Simulation summary

Ga<sub>2</sub>O<sub>3</sub> [C2/m], β-gallia-type structure, axes b < c < a, β = 104°, in tension along [101], other stresses relaxed
functional: r²SCAN
stiffness of the softest long-wavelength acoustic wave (at 10.9% tensile strain): 12.4 GPa

TiN [Fm-3m], under a constant hydrostatic pressure of 4 GPa, in shear on (110) along [1-10], other stresses relaxed, stress and strain counted from the hydrostatic state
functional: r²SCAN
stiffness of the softest long-wavelength acoustic wave (at 10.5% shear strain): 128.0 GPa